DFT results

compound  space group  method  result
In5Ga4Sn2  C2/m  r2SCAN  bare intraband plasma frequency ħω_p 6.29 eV; lowest bare plasma energy over all polarisations 4.77 eV; lowest volume plasmon energy Ep 12.17 eV; plasmonic figure of merit −ε′/ε″ at 633 nm 1.4; αs (opaque sample) 16 %; daylight transmittance of a 10 nm film 11 %
Cu5Si2Te7  C2  r²SCAN+rVV10  ρλ along the worst axis 54.4 ×10⁻¹⁶ Ω m²
Ca2Au3Al2  Cmcm  r2SCAN  real part of the dielectric function at 633 nm -8.2; imaginary permittivity ε″ at 633 nm 11
Rb2Zn2AsP  P-6m2  r²SCAN+rVV10  cell volume per atom 26.7 Å³/atom
Mg2CuGa2  C2/m  r2SCAN  real part of the dielectric function at 633 nm -7.7; imaginary permittivity ε″ at 633 nm 19
TeSe  I4/m  r²SCAN+rVV10  principal component of the electric field gradient at the tellurium site -55.8 ×10²¹ V/m²; EFG asymmetry (Te) 0.68; principal component of the electric field gradient at the selenium site -25.0 ×10²¹ V/m²; EFG asymmetry (Se) 0.21
Co10AlB3  Fm-3m  r2SCAN  bulk modulus K 223 GPa
ZrTa2C3  Immm  r2SCAN  average QTAIM charge of Zr 1.97 e; average QTAIM charge of Ta 2.01 e; average QTAIM charge of C -2.00 e